Compound & System & Functional & Remark & Result \\
\hline
an extra C atom in amorphous WSi2 & in one cell, at the highest saddle of the easiest endless path, with nearby atoms Si 1.84, Si 1.85, Si 1.89, Si 2.33, W 2.58 Å away, without zero-point energy & PBEsol on rescaled r2SCAN geometries & not checked against measurements; for H in metallic glasses such barriers are mostly above the measured ones; a learned potential made the glass & activation energy of permeation (per atom, from diamond) 2.36 eV; activation energy of diffusion 2.16 eV \\
additional H atom in a-Cu50Zr50 & in one cell, at the highest saddle of the easiest endless path, with nearby atoms Cu 1.72, Zr 2.03, Zr 2.05, Zr 2.53 Å away, without zero-point energy & RPBE on rescaled r2SCAN geometries & the same calculation in r2SCAN missed its lab check on diffusion barriers; for H in metallic glasses such barriers are mostly above the measured ones; a learned potential made the glass & activation energy of permeation (per atom, from H2 gas) -0.04 eV; activation energy of diffusion 0.60 eV \\
additional B atom in a-MoN & in one cell, at the highest saddle of the easiest endless path, with nearby atoms N 1.97, Mo 2.02, Mo 2.04, Mo 2.25, Mo 2.25, Mo 2.55 Å away, without zero-point energy & RPBE on rescaled r2SCAN geometries & not checked against measurements; for H in metallic glasses such barriers are mostly above the measured ones; a learned potential made the glass & activation energy of permeation (per atom, from α-rhombohedral B) 2.32 eV; activation energy of diffusion 3.16 eV \\
an extra H atom in amorphous Ta4N5 & in one cell, at the highest saddle of the easiest endless path, with nearby atoms Ta 1.72, Ta 1.80, Ta 2.00 Å away, without zero-point energy & PBEsol on rescaled r2SCAN geometries & not checked against measurements; for H in metallic glasses such barriers are mostly above the measured ones; a learned potential made the glass & activation energy of permeation (per atom, from H2 gas) 1.13 eV; activation energy of diffusion 1.68 eV \\
additional Cl atom in a-Ta2N & in one cell, at the highest saddle of the easiest endless path, with nearby atoms Ta 2.37, Ta 2.37, Ta 2.37, Ta 2.38, Ta 2.63, Ta 2.78 Å away, without zero-point energy & r2SCAN & not checked against measurements; a cell of the glass isn't fully settled; for H in metallic glasses such barriers are mostly above the measured ones; a learned potential made the glass & activation energy of permeation (per atom, from Cl2 gas) 2.85 eV; activation energy of diffusion 3.64 eV \\
additional H atom in a-Pd80Si20 & highest transition state along the easiest infinite diffusion path in a single cell, Pd neighbor distances 1.70/1.70/1.70 Å, no ZPVE & PBEsol on rescaled r2SCAN geometries & the same calculation in r2SCAN missed its lab check on diffusion barriers; for H in metallic glasses such barriers are mostly above the measured ones; a learned potential made the glass & activation energy of permeation (per atom, from H2 gas) 0.05 eV; activation energy of diffusion 0.36 eV \\
additional H atom in a-Ni50Zr50 & highest transition state along the easiest infinite diffusion path in a single cell, Zr neighbor distances 1.93/1.96/1.97 Å, no ZPVE & RPBE on rescaled r2SCAN geometries & the same calculation in r2SCAN missed its lab check on diffusion barriers; for H in metallic glasses such barriers are mostly above the measured ones; a learned potential made the glass & activation energy of permeation (per atom, from H2 gas) 0.00 eV; activation energy of diffusion 0.67 eV \\
an extra H atom in amorphous WN & in one cell, at the highest saddle of the easiest endless path, with nearby atoms W 1.76, W 1.79, W 1.84, N 2.00 Å away, without zero-point energy & RPBE on rescaled r2SCAN geometries & not checked against measurements; for H in metallic glasses such barriers are mostly above the measured ones; a learned potential made the glass & activation energy of permeation (per atom, from H2 gas) 1.58 eV; activation energy of diffusion 1.64 eV \\